Simulation summary

- In2Te5 (Cc), (001) surface: HSE06, as a correction to r2SCAN+rVV10 HSE06 E_vac − E_VBM at the most stable surface 5.16 eV, E_vac − EC (HSE06) 3.74 eV
- GaLa2Pt3Si4 (Ibam), (101) surface: RPBE ΔE_H (RPBE) -0.24 eV
- Sn2SiO6 (C2/c): r²SCAN E_f -1.99 eV per atom
- AlCdSbSe (R3m): HSE theoretical band-gap energy 1.26 eV
- tetradymite-type Bi2SeTe2: optB86b-vdW net magnetic moment μ 0.00 Bohr magnetons per atom
- NaSbI4 (C2/m): G0W0 from r2SCAN (with r2SCAN's spin-orbit coupling added) theoretical minimum direct band gap (G0W0+SOC) 2.38 eV, theoretical G0W0+SOC direct–fundamental gap difference 0.06 eV
- O13Sc2Zr5 (R3): DD-RSH-CAM with spin-orbit coupling theoretical band-gap energy 6.47 eV
- MgO4Zn3 (Cm): a fit to the RPA's screening (on r2SCAN's bands) screening wave vector 1.38 Å⁻¹
- GeN2Y3 (P63/mmc), (21-30) surface: DFT-LDA surface formation energy 1.52 J m-2
- Cu2Ga2Se3Te (C2): the study of doping limits (r2SCAN+rVV10, against HSE06's band edges) n-type dopability limit below the conduction-band minimum (CBM) 0.59 eV, E_pin(p-type) − E_VBM -0.22 eV, larger of the doping-limit offsets EC − E_lim(n) and E_lim(p) − EV 0.59 eV
- MoN64Ta63 (I4/mmm): r²SCAN (remark: the magnetic order is undecided) net magnetic moment μ 0.02 Bohr magnetons per atom
- AlNi6W (P4/mmm): r²SCAN mass density 10.35 g/cm³, decomposition energy (negative if stable) 24 meV per atom, crystal binding energy relative to isolated atoms 5.16 eV per atom, DOS at EF 0.78 per eV per atom